Calculated properties

| crystal | symmetry | theory | remark | onset of direct absorption at 1 per μm [eV] | theoretical onset above band gap [eV] | onset of direct absorption at 10 per μm [eV] | direct absorption at 589 nm [per μm] | efficiency of an ideal solar cell 0.5 μm thick by direct absorption [%] |
|---|---|---|---|---|---|---|---|---|
| Li2CaSnBr6 | R3 | r²SCAN+rVV10 shifted to the HSE06 gap | - | 4.06 | 0.02 | 4.31 | 0.00 | 0.0 |
| Mg3TeO6 | R3 | r²SCAN shifted to the HSE06 gap | - | 5.20 | 0.16 | 5.76 | 0.00 | 0.0 |
| K2FeF5 | C2/m | r²SCAN+U shifted to the HSE06 gap | - | 5.42 | 0.11 | 6.24 | 0.00 | 0.0 |
| Fr3MnO4 | Imm2 | r²SCAN+U+rVV10 shifted to the HSE06 gap | - | 3.80 | 0.04 | 3.89 | 0.00 | 0.2 |
| C16H12N3O4Re | P-1 | r²SCAN+rVV10 shifted to the HSE06 gap | - | 3.44 | 0.08 | 3.93 | 0.00 | 1.2 |
| Na2LiCrF6 | P21/c | r²SCAN+U shifted to the HSE06 gap | - | 6.09 | 0.15 | 8.59 | 0.00 | 0.0 |
| Ba2YGaO5 | P21/c | r²SCAN shifted to the HSE06 gap | - | 5.25 | 0.05 | 6.15 | 0.00 | 0.0 |
| Y4Si3S12 | R3c | r²SCAN shifted to the HSE06 gap | - | 3.40 | 0.33 | 3.97 | 0.00 | 1.6 |
| FrKBr2 | R-3m | r²SCAN+rVV10 shifted to the HSE06 gap | - | 5.21 | 0.05 | 6.10 | 0.00 | 0.0 |
| CuAlBr2Cl2 | C2 | r²SCAN+rVV10 shifted to the HSE06 gap | - | 4.57 | 0.19 | 5.79 | 0.00 | 0.0 |
| Na2CoGeO4 | Pmn21 | r²SCAN+U shifted to the HSE06 gap | - | 4.11 | 0.91 | 4.83 | 0.00 | 0.1 |
| C22H12MnO8 | P-1 | r²SCAN+rVV10 shifted to the HSE06 gap | - | 4.28 | 1.04 | 4.35 | 0.00 | 1.0 |
| NaCaBeSi2O6F | P212121 | r²SCAN shifted to the HSE06 gap | - | 7.72 | 0.43 | 8.68 | 0.00 | 0.0 |
| KTlSeO3 | P-3m1 | r²SCAN shifted to the HSE06 gap | - | 4.20 | 0.04 | 4.93 | 0.00 | 0.0 |
| bismuth titanate niobate | I4mm | r²SCAN shifted to the HSE06 gap + SOC | - | 3.55 | 0.75 | 3.98 | 0.00 | 0.8 |
| SrSiN2 | P21/c | r²SCAN shifted to the HSE06 gap | - | 4.69 | 0.62 | 5.23 | 0.00 | 0.0 |
| MgV2O5 | Cmcm | r²SCAN+U shifted to the HSE06 gap | - | 3.94 | 0.11 | 6.13 | 0.00 | 0.1 |
| Tl2Zn(SeO4)2·6H2O | P21/c | r²SCAN shifted to the HSE06 gap | - | 5.67 | 0.24 | 5.83 | 0.00 | 0.0 |
| lithium hexafluorotitanate(III) | C2/c | r²SCAN+U shifted to the HSE06 gap | - | 7.89 | 4.44 | 8.11 | 0.00 | 0.2 |
| AlSbO4 | I41md | r²SCAN shifted to the HSE06 gap | - | 4.21 | 0.75 | 5.74 | 0.00 | 0.0 |
| KSrPrBr6 | P-31c | r²SCAN+rVV10 shifted to the HSE06 gap | 4f levels left out | 5.49 | 0.14 | 5.56 | 0.00 | 0.0 |
| C12H10B2N2O2 | P21/c | r²SCAN+rVV10 shifted to the HSE06 gap | - | 4.09 | 0.00 | 4.12 | 0.00 | 0.0 |
| RbInUCl6 | P-31c | r²SCAN+U shifted to the HSE06 gap | - | 3.01 | 0.06 | 5.35 | 0.00 | 2.6 |
| CmCl5 | P-1 | r²SCAN+rVV10 shifted to the HSE06 gap | - | 4.65 | 0.24 | 5.43 | 0.00 | 0.0 |
| NaGaH3BP2O10 | C2/c | r²SCAN shifted to the HSE06 gap | - | 7.81 | 0.51 | 8.74 | 0.00 | 0.0 |
| Rb2TlCaBr5 | P4/mmm | r²SCAN shifted to the HSE06 gap + SOC | - | 3.84 | 0.00 | 4.23 | 0.00 | 0.2 |
| HfTaVO6 | P42nm | r²SCAN+U shifted to the HSE06 gap | - | 3.12 | 0.10 | 4.94 | 0.00 | 2.2 |
| lithium metatantalate | C2/m | r²SCAN shifted to the HSE06 gap | - | 5.40 | 0.23 | 5.70 | 0.00 | 0.0 |
| Ag2ZnF8 | P4/mcc | r²SCAN shifted to the HSE06 gap | - | 3.46 | 0.41 | 3.87 | 0.00 | 1.5 |
| Na2YAcF8 | I-4m2 | r²SCAN shifted to the HSE06 gap | - | 9.06 | 0.31 | 9.60 | 0.00 | 0.0 |
| C4H4N4O2Zn | P21/c | r²SCAN+rVV10 shifted to the HSE06 gap | - | 6.92 | 0.30 | 7.14 | 0.00 | 0.0 |
| Hf2ON2 | P1 | r²SCAN shifted to the HSE06 gap | - | 3.60 | 0.50 | 4.20 | 0.00 | 1.3 |